Computed values

crystal	space group	case	functional	remark	result
NaTiS2 (sodium titanium disulfide)	P-3m1, #164	-	HSE06	-	modulus of rigidity (Hill average) 43.24 GPa; Young's modulus (Voigt–Reuss–Hill average) 107.2 GPa; elastic stiffness constant C11 136.6 GPa; elastic stiffness constant C12 40.78 GPa; elastic stiffness constant C13 33.12 GPa; elastic stiffness constant C33 131.5 GPa
Ag2Cu3	R-3m	-	PET-OMat-S (machine-learned potential)	-	modulus of rigidity (Hill average) 31.05 GPa; Young's modulus (Voigt–Reuss–Hill average) 85.39 GPa; elastic stiffness constant C11 170.6 GPa; elastic stiffness constant C12 95.20 GPa; elastic stiffness constant C13 80.36 GPa; elastic stiffness constant C33 173.7 GPa
CsRbPdGe2	P-6m2, #187	-	LDA	-	modulus of rigidity (Hill average) 7.97 GPa; Young's modulus (Voigt–Reuss–Hill average) 21.24 GPa; polycrystalline Poisson's ratio ν (Hill average) 0.332
LaPtSbO6	P-31m, #162	-	SevenNet-0 (machine-learned potential)	-	modulus of rigidity (Hill average) 36.20 GPa; Young's modulus (Voigt–Reuss–Hill average) 97.59 GPa; max. Γ phonon freq. (computed cell) 635.3 cm-1; energy relative to the ordered P312 structure 22.18 meV atom⁻¹; polycrystalline Poisson's ratio ν (Hill average) 0.348; polycrystalline longitudinal sound velocity 4.700 km s⁻¹
Cs2MgGe	Cmcm, #63	with the lattice vectors of Cs2MgPb	r2SCAN	-	modulus of rigidity (Hill average) 2.69 GPa; Young's modulus (Voigt–Reuss–Hill average) 6.93 GPa; polycrystalline Poisson's ratio ν (Hill average) 0.288; polycrystalline longitudinal sound velocity 1.715 km s⁻¹; transverse wave speed cT in a polycrystalline solid 0.935 km s⁻¹
CoPt4Ni3	I4/mmm, #139	-	EAM (force field)	-	modulus of rigidity (Hill average) 58.71 GPa; Young's modulus (Voigt–Reuss–Hill average) 161.7 GPa; elastic stiffness constant C11 279.4 GPa; elastic stiffness constant C12 188.1 GPa; elastic stiffness constant C13 198.8 GPa; elastic stiffness constant C33 242.2 GPa
Ta2Nb2Ir5	Immm, #71	-	PET-OMat-S (machine-learned potential)	-	modulus of rigidity (Hill average) 112.2 GPa; Young's modulus (Voigt–Reuss–Hill average) 294.0 GPa; polycrystalline Poisson's ratio ν (Hill average) 0.311; polycrystalline longitudinal sound velocity 4.864 km s⁻¹; transverse wave speed cT in a polycrystalline solid 2.549 km s⁻¹; θD from the mean sound velocity 335.9 K
Sn3Ge5Se8	Cm	-	PET-MAD-S 1.6 (machine-learned potential)	doubtful: it relaxed to a cell whose proportions differ from the given one's by over 8%	modulus of rigidity (Hill average) 20.13 GPa; Young's modulus (Voigt–Reuss–Hill average) 49.61 GPa; polycrystalline Poisson's ratio ν (Hill average) 0.232; polycrystalline longitudinal sound velocity 3.233 km s⁻¹; transverse wave speed cT in a polycrystalline solid 1.910 km s⁻¹; θD from the mean sound velocity 214.3 K
Na2ZnSnS4	I-42m	-	PET-MAD-S 1.6 (machine-learned potential)	-	modulus of rigidity (Hill average) 9.10 GPa; Young's modulus (Voigt–Reuss–Hill average) 25.43 GPa; elastic stiffness constant C11 48.81 GPa; elastic stiffness constant C12 42.88 GPa; elastic stiffness constant C13 29.59 GPa; elastic stiffness constant C33 68.39 GPa
AlMoN2	P-3m1, #164	-	PET-OMat-S (machine-learned potential)	-	modulus of rigidity (Hill average) 198.7 GPa; Young's modulus (Voigt–Reuss–Hill average) 485.1 GPa; elastic stiffness constant C11 528.5 GPa; elastic stiffness constant C12 143.7 GPa; elastic stiffness constant C13 140.4 GPa; elastic stiffness constant C33 720.4 GPa
InP3N4	Cm, #8	-	SevenNet-0 (machine-learned potential)	doubtful: it relaxed to a cell whose proportions differ from the given one's by over 8%	modulus of rigidity (Hill average) 30.34 GPa; Young's modulus (Voigt–Reuss–Hill average) 79.80 GPa; polycrystalline Poisson's ratio ν (Hill average) 0.315; polycrystalline longitudinal sound velocity 5.185 km s⁻¹; transverse wave speed cT in a polycrystalline solid 2.693 km s⁻¹; θD from the mean sound velocity 380.8 K
TiIr4Cu	F-43m, #216	-	MACE-MPA-0 (machine-learned potential)	-	modulus of rigidity (Hill average) 60.20 GPa; Young's modulus (Voigt–Reuss–Hill average) 165.7 GPa; elastic stiffness constant C11 268.6 GPa; elastic stiffness constant C12 200.6 GPa; elastic stiffness constant C44 88.21 GPa; polycrystalline Poisson's ratio ν (Hill average) 0.376
Heusler FeCo2Ga	-	-	HSE06	doubtful: the cells may be in different spin or electronic states, so their differences needn't come from the stated change	modulus of rigidity (Hill average) 65.13 GPa; Young's modulus (Voigt–Reuss–Hill average) 160.2 GPa; elastic stiffness constant C11 141.8 GPa; elastic stiffness constant C12 77.12 GPa; elastic stiffness constant C44 103.8 GPa
Gd9ZnGa2	Cmmm, #65	-	SevenNet-0 (machine-learned potential)	-	modulus of rigidity (Hill average) 7.71 GPa; Young's modulus (Voigt–Reuss–Hill average) 21.79 GPa; polycrystalline Poisson's ratio ν (Hill average) 0.413; polycrystalline longitudinal sound velocity 2.577 km s⁻¹; transverse wave speed cT in a polycrystalline solid 0.992 km s⁻¹; θD from the mean sound velocity 109.5 K
Lu2TiNbO7	Cm, #8	-	MACE-MPA-0 (machine-learned potential)	-	modulus of rigidity (Hill average) 34.37 GPa; Young's modulus (Voigt–Reuss–Hill average) 92.31 GPa; polycrystalline Poisson's ratio ν (Hill average) 0.343; polycrystalline longitudinal sound velocity 4.879 km s⁻¹; transverse wave speed cT in a polycrystalline solid 2.385 km s⁻¹; θD from the mean sound velocity 323.0 K
CsCuC2	P4/mmm, #123	-	SevenNet-0 (machine-learned potential)	-	modulus of rigidity (Hill average) 13.92 GPa; Young's modulus (Voigt–Reuss–Hill average) 35.09 GPa; elastic stiffness constant C11 19.49 GPa; elastic stiffness constant C12 9.11 GPa; elastic stiffness constant C13 -4.87 GPa; elastic stiffness constant C33 283.2 GPa